compound & case & functional & remark & ΔE_ads relative to the clean surface (positive = weaker adsorption) [eV] \\
\hline
H adatom on Mo(110) already carrying 4.6 CN species/nm² & slab cell with a surface area of 1.75 nm² & optB88-vdW//rev-vdW-DF2 & the same calculation in rev-vdW-DF2 missed its lab check on clean surfaces; the clean surface's cell may differ in width & 0.20 \\
HCO on CO/Rh(111) at a precoverage of 9.9 CO/nm² & slab cell with a surface area of 1.01 nm² & r²SCAN+rVV10//rev-vdW-DF2 & the same calculation in rev-vdW-DF2 missed its lab check on clean surfaces; an adsorbed state may be short-lived; the slab's lower magnetic state isn't used & 0.35 \\
Ni(tmeda)Cl2 adsorbed on Ni/Si-terminated NiSi(111) precovered with 2.6 Si per nm² & 1.54 nm² cell, tmeda: tetramethylethylenediamine & optB88-vdW//rev-vdW-DF2 & the same calculation in rev-vdW-DF2 missed its lab check on clean surfaces; an adsorbed state may be short-lived; it may split as it lands & 0.33 \\
N(CH3)2 adsorbed on (112)-oriented, Si-terminated tetragonal MoSi2 after predeposition of 15.7 Si atoms per nm² & slab cell with a surface area of 1.65 nm² & RPBE//rev-vdW-DF2 & the same calculation in rev-vdW-DF2 missed its lab check on clean surfaces; the surface itself rearranges; the layer rearranges into a lower form than its reference; the search may have missed a lower arrangement of the layer; the layer is metastable; the clean surface's cell may differ in width & -0.26 \\
CH2 on CH/Ir(111) at a precoverage of 7.8 CH/nm² & slab cell with a surface area of 1.03 nm² & rev-vdW-DF2 & this method missed its lab check on clean surfaces; an adsorbed state may be short-lived & 0.30 \\
H2 adsorbed on Ru(0001) already carrying 5.9 I adatoms per square nanometre & slab cell with a surface area of 1.02 nm² & rev-vdW-DF2 & this method missed its lab check on clean surfaces; it may split as it lands & 0.03 \\
Co(Me-amd)2 adsorbed on Co/Si-terminated CoSi(100) precovered with 6.4 Cl per nm² & 1.56 nm² cell, Me-amd: N,N'-dimethylacetamidinate & rev-vdW-DF2 & this method missed its lab check on clean surfaces; it binds differently on the clean surface & 2.30 \\
Al(CH3)3(ads) on (Al,Ni)-terminated NiAl(110) with Cl preadsorbed at 7.5 nm⁻² & slab cell with a surface area of 0.94 nm² & RPBE//rev-vdW-DF2 & the same calculation in rev-vdW-DF2 missed its lab check on clean surfaces; it binds differently on the clean surface & 0.26 \\